First-principles data

Crystal; Case; Theory; Shortest O–Mo bond length between adsorbate and surface [angstrom]; Intramolecular O–H bond length of the adsorbed species [angstrom]
OH on (CH₃)₃CN/Mo(110) at a precoverage of 1.7 (CH₃)₃CN/nm²; 1.75 nm² cell; rev-vdW-DF2; 2.15; 0.97